First-principles data

At the r²SCAN level, ScTiO (space group No. 74) (remark: the magnetic order is undecided) shows a net spin moment of 0.1 μ_B/atom.

According to r2SCAN+U+rVV10, MgMo$_{2}$O$_{4}$ (space group No. 227) has a net spin moment of 0.0 μ_B/atom.